[HSE06 ΔSCF on r2SCAN geometries] h-BN (space group P63/mmc), Al on B's site next to Be on B's site, at the measured lattice, charge -1, atom: Al with 4 N at 1.75 to 2.01 Å, part of the defect (remark: such values missed their lab check, which had only other elements): core-level Al 2p binding-energy shift (relative to Al on B's site at charge 0) = -0.67 eV
[PBEsol ΔSCF on r2SCAN geometries] zinc-blende AlAs (space group F-43m), Cu_{Al} defect, charge -2, atom: Al with 4 As at 2.41 to 2.48 Å, 4.0 Å from the defect (remark: such values missed their lab check, which had only other elements; one k-point can split like atoms by about 0.3 eV): core-level Al 2p binding-energy shift (relative to the perfect crystal) = -0.70 eV
[PBEsol ΔSCF on HSE06 geometries] Al2O3 on 4H-SiC(0001), Al atom (bonded to 2 O at 1.77 to 1.78 Å and 1 C at 1.97 Å; 1.9 Å from the defect's centre; 1.1 Å into the amorphous Al2O3 from the interface at the C face (000-1) of 4H-SiC) at an O vacancy (charge 0; 1.8 Å into the amorphous Al2O3 from the interface at the C face (000-1) of 4H-SiC) in a stack (remark: atoms' shifts narrowly missed their lab check; one small model of the interface; the frozen core made Al's shifts 12% off in test molecules): core-level Al 2p binding-energy shift (relative to the same atom without the defect) = -0.33 eV, initial-state part of the Al 2p shift (relative to the same atom without the defect) = 0.21 eV, final-state (screening) part of the Al 2p shift (relative to the same atom without the defect) = -0.54 eV
[r2SCAN ΔSCF on HSE06 geometries] fully strained Al0.25Ga0.75N on (0001) GaN, Al atom (bonded to 3 N at 1.81 Å; 2.4 Å from the defect's centre; 3.4 Å into the Al0.25Ga0.75N from the interface at the N face (000-1) of GaN) at an N vacancy (charge +3; 4.1 Å into the Al0.25Ga0.75N from the interface at the N face (000-1) of GaN) in a stack (remark: atoms' shifts narrowly missed their lab check; one small model of the interface; the alloy is an ordered stand-in; a final state kept from drawing electrons into an empty level; the frozen core made Al's shifts 12% off in test molecules): core-level Al 2p binding-energy shift (relative to the mean line inside the Al0.25Ga0.75N without the defect) = 1.65 eV
[r2SCAN ΔSCF on HSE06 geometries] amorphous Al2O3 on amorphous InGaZn4O7, Al atom (bonded to 4 O at 1.79 to 1.96 Å and 1 S at 2.29 Å; bonded to the added S; 2.2 Å into the amorphous Al2O3 from the interface) at an O vacancy with added S (charge 0; 0.1 Å into the amorphous Al2O3 from the interface) in a stack (remark: atoms' shifts narrowly missed their lab check; one small model of the interface; includes a wider rearrangement of the stack; the frozen core made Al's shifts 12% off in test molecules): core-level Al 2p binding-energy shift (relative to the same atom without the defect) = -0.35 eV
[r2SCAN ΔSCF] sapphire (Al2O3), Ca_{Al}–Va_{O} complex, charge -1, atom: Al with 5 O at 1.85 to 2.02 Å, 1.8 Å from the defect (remark: such values missed their lab check, which had only other elements): core-level Al 2p binding-energy shift (relative to the perfect crystal) = -1.32 eV, initial-state part of the Al 2p shift (relative to the perfect crystal) = -0.68 eV, final-state (screening) part of the Al 2p shift (relative to the perfect crystal) = -0.64 eV
[r2SCAN ΔSCF on HSE06 geometries] Al2O3 on As-terminated In0.5Ga0.5As(001), Al atom (bonded to 1 F at 1.74 Å, 4 O at 1.91 to 2.19 Å and 1 As at 2.66 Å; bonded to the added F; 1.2 Å into the amorphous Al2O3 from the interface) at an As dangling bond (backed by one Al, one Ga and one In) with added F (charge -1; spin moment 1 μB; 0.3 Å into the In0.5Ga0.5As from the interface) in a stack (remark: atoms' shifts narrowly missed their lab check; one small model of the interface; the alloy is an ordered stand-in; the mean of any spin-split line; the passivant doesn't stay bonded at the defect; the defect has rebonded away from its first site; the frozen core made Al's shifts 12% off in test molecules): core-level Al 2p binding-energy shift (relative to the same atom without the defect) = -0.69 eV